Computed values

At the GGA-PBE level, the (0 1 0) surface of AlBa2Sb in Amm2, No. 38 (7.9 Å slab) shows a surface energy of 0.61 J/m². At the rSCAN level, the (0 1 0) surface of ordered Sb2Se1.5Te1.5 in C2/m, No. 12 (4.2 Å slab) (remark: doubtful: it includes the strain energy of another functional's geometry) shows a surface energy of 0.10 J/m². At the GGA-PBE level, the (110) surface of rock-salt BaS in Fm-3m (11.2 Å film) shows a surface energy of 0.69 J/m². At the GGA-PBE level, the (1 0 0) surface of HfGeO4 in Cmmm, No. 65 (6.6 Å slab) shows a surface energy of 0.60 J/m². According to PET-OMat-S (machine-learned potential), the (11-20) surface of ordered Sn0.5Si0.5C in R3m, No. 160 (6.6 Å slab) has a surface energy of 1.77 J/m². According to r²SCAN, the (1 0 0) surface of ScYN2 in P4/nmm, No. 129 (10.1 Å slab) has a surface energy of 2.38 J/m². According to GGA-PBEsol, the (001) surface of wolframite-type MgWO4 in P2/c (7.5 Å film) (remark: doubtful: it includes the strain energy of another functional's geometry) has a surface energy of 1.40 J/m². At the PET-OMAD-S (machine-learned potential) level, the (1 0 0) surface of La4N2S3 in Pnnm, No. 58 (6.8 Å slab) shows a surface energy of 0.46 J/m². According to GGA-PBE, the (11-20) surface of hexagonal close-packed Re (4.1 Å slab) (remark: doubtful: it includes the strain energy of another functional's geometry) has a surface energy of 3.48 J/m². At the GGA-PBE level, the (10-10) surface of Ga2InScO6 in P-3m1, No. 164 (5.7 Å slab) (remark: doubtful: it includes the strain energy of another functional's geometry) shows a surface energy of 0.75 J/m². According to r²SCAN, the (1 0 0) surface of anatase-type SnO2 (8.0 Å slab) (remark: doubtful: it includes the strain energy of another functional's geometry) has a surface energy of 1.21 J/m². At the PET-OMAD-S (machine-learned potential) level, the (0 0 1) surface of MnP-type NiSi in Pnma, No. 62 (8.3 Å slab) shows a surface energy of 1.98 J/m².